The reaction O-AlMeCl* + H2O → O-AlCl(OH)* + CH4 (co-reactant's ligand exchange; following O-H* + AlMe2Cl → O-AlMeCl* + CH4; the grafted Al is bonded to one O and one OH of the surface) on a-HfO2 slab with a surface OH concentration of 6.7 per nm² (cell area 1.19 nm²) was studied in r2SCAN+rVV10 (remark: one patch of a glass that a learned potential made), where its length of the new Al-O bond in the product equals 1.78 Å. The reaction O-AlMeCl* + N2O → O-AlCl(OMe)* + N2 (oxidant's insertion; following O-H* + AlMe2Cl → O-AlMeCl* + CH4; the grafted Al is bonded to one O and two OH of the surface) on hydroxylated α-Al2O3(0001), with 15.3 bridging OH per nm² (1.37 nm² cell) was studied in r2SCAN+rVV10, where its length of the new Al-O bond in the product equals 1.78 Å and its length of the new C-O bond in the product equals 1.41 Å.